First-principles data

formula	space group	system	method	remark	result
MoSSe	#187	ε_biax = +1.5% in the (0001) plane	GFN1-xTB (tight binding)	doubtful: it relaxed to a cell whose proportions differ from the given one's by over 8%	hole effective mass (harmonic mean over directions) 1.182 m₀; elastic strain energy 4.445 meV atom⁻¹; half-trace of the in-plane stress tensor (compression negative) 2.427 GPa
InGa5P3As3	P3m1	at 4.5 GPa	DFT-PBE	-	hole effective mass (harmonic mean over directions) 0.153 m₀
Al3As2Sb	P3m1	-	DFT (LDA)	-	hole effective mass (harmonic mean over directions) 0.214 m₀
MgGeN2	P21/c	-2% biaxial strain in the (010) plane	RPBE	-	hole effective mass (harmonic mean over directions) 0.859 m₀; elastic strain energy 6.218 meV atom⁻¹; half-trace of the in-plane stress tensor (compression negative) -3.641 GPa